Ca3SbBO3 (P63/mmc, No. 194), Tm on the Ca site, site 2b at 0 0 0.25; r2SCAN with HSE06 band edges (remark: further charges may be stable; 4f levels left out); charge-state transition level (+/0) referenced to the VBM: 2.54 eV; charge-state transition level (+/0) under the CBM: 0.36 eV
cubic dimagnesium stannide, Mg monovacancy, in the growth that favours it most; r2SCAN with HSE06 band edges; ΔEf(q = 0) with the Fermi energy at the VBM: 1.15 eV; ΔEf(q = -1) with the Fermi energy at the VBM: 1.16 eV; ΔEf(q = -2) with the Fermi energy at the VBM: 1.22 eV
LaTe2 (P4/nmm), (100) surface, ending in half a plane of LaTe2 over LaTe2; r2SCAN+rVV10; E_surf: 0.74 J m-2
alpha-aluminium oxide, complex formed by Cl on the O site and an O monovacancy; PBE0 (remark: the host may rearrange around Cl_O–v_O(-1); the host may rearrange around Cl_O(-1)); complex binding energy (energy cost of separating the pair) for (Cl_O-V_O)⁻ from Cl_O⁻ + V_O⁰: 2.16 eV
Pt(Te1−xSex)2 (x = 0.76) (P-3m1, No. 164), random solid solution; r2SCAN+rVV10; E_f: -0.42 eV/atom
MgZn7Se8 (F-43m), Zr on Mg's site; DFT-HSE06 (remark: further charges may be stable); spectral width of the emission at room temperature (h⁺ capture, initial q = +1): 0.31 eV
MnFe2Ge2 (Pmma, No. 51), (100)-oriented surface, terminated by FeGe2 over MnFe; DFT-r2SCAN; work function: 4.41 eV
La4Se3 (R-3m, No. 166); r2SCAN+rVV10; area-normalized exfoliation energy: 90.8 meV/Å²; per-atom exfoliation energy: 200 meV/atom; E_exf (lower-energy stacking): 97.7 meV/Å²; single-layer electronic density of states at the Fermi energy: 0.41 per eV per atom; monolayer work function: 3.13 eV
double perovskite Ba2DySbO6, Mg on the Dy site; r2SCAN with HSE06 band edges; spectral width of the emission at room temperature (e⁻ capture, initial q = 0): 0.62 eV
gallium(III) arsenate (C2221, No. 20), (110)-oriented surface, terminated by GaO over O, from the bulk band edges; DFT-HSE06; ionisation energy: 10.03 eV
BaPdGe3 (I4mm, No. 107), Ge_Pd + Pd_Ge antisite pair, charge: 0; DFT-r2SCAN; antisite pair formation energy (nearby sites): 0.56 eV
ordered MgGeAs1.5P0.5 (C2, No. 5), (100)-oriented surface, terminated by half a layer of As over MgGe, from the bulk band edges; DFT-HSE06; electron affinity: 3.78 eV
GeIrSe (P21, No. 4), Ge monovacancy, site 2a at 0.15 0 0.13; DFT-HSE06 (remark: further charges may be stable); charge-state transition level (+/0) referenced to the VBM: 0.52 eV; charge-state transition level (+/0) under the CBM: 0.83 eV; charge-state transition level (0/-) referenced to the VBM: 0.88 eV; charge-state transition level (0/-) under the CBM: 0.47 eV
Sr6SeS5 (C2/m, No. 12), self-localized hole; r2SCAN+rVV10 (remark: no self-trapped carrier was found); EST: 0.00 eV
β-trisilicon tetranitride, interstitial K diffusion, q = +1; DFT-HSE06 (remark: this method missed its lab check); ΔEm ([0 0 1] direction): 0.09 eV
orthorhombic caesium sulphate, Li interstitial defect; r2SCAN with HSE06 band edges (remark: further charges may be stable); spectral width of the emission at room temperature (h⁺ capture, initial q = 0): 1.17 eV
Ag2GaAlSe4 (I-4), Al on Ga's site, in the growth that favours it most; r2SCAN+rVV10 with HSE06 band edges; ΔEf(q = 0) with the Fermi energy at the VBM: -0.02 eV
rhombohedral double perovskite lanthanum nickel manganese oxide, (10-11)-oriented surface, terminated by half a layer of Ni over O; r2SCAN+U; μ_loc (topmost Ni atoms): 1.47 Bohr magnetons; μ_loc (topmost Mn atoms): 2.59 Bohr magnetons
Mg2CdSeS2 (Cmc21, No. 36), antisite S on the Se sublattice, in the growth that favours it most; r2SCAN+rVV10 with HSE06 band edges (remark: Its formation energy is below zero at every Fermi level, so either the crystal takes up this defect in bulk, or a competing phase that would limit it isn't listed); defect formation energy at mid-gap: -0.11 eV
defect chalcopyrite CdAl2Te4 (I-4), interstitial H; DD-RSH-CAM; charge-state transition level (+/-) referenced to the VBM: 1.44 eV; charge-state transition level (+/-) under the CBM: 1.45 eV
Zr3Te4 (C2/m, No. 12), (40-1)-oriented surface, terminated by Te over Zr, Te and Zr and, on the other side, terminated by Te over Te, Zr and Zr; r2SCAN+rVV10; averaged surface energy E_surf: 0.83 J m-2; average isotropic surface stress (positive = tensile): 0.6 N/m
CaCu5Al7 (Imm2, No. 44), (110)-oriented surface, terminated by half a layer of Al over Al and Cu3Al and, on the other side, terminated by half a layer of Al over CaCu2Al2; DFT-r2SCAN; averaged surface energy E_surf: 1.38 J m-2; average isotropic surface stress (positive = tensile): 0.8 N/m
LaGdO3 (Ia-3, No. 206), random solid solution; DFT-r2SCAN; V/N: 17.0 Å3/atom
L10 platinum manganese, dilute-limit Mg incorporation; DFT-r2SCAN (remark: it replaces Mn); solution energy at the solubility limit: 0.16 eV; volume difference relative to the pure host: 1.5 Å³ per solute atom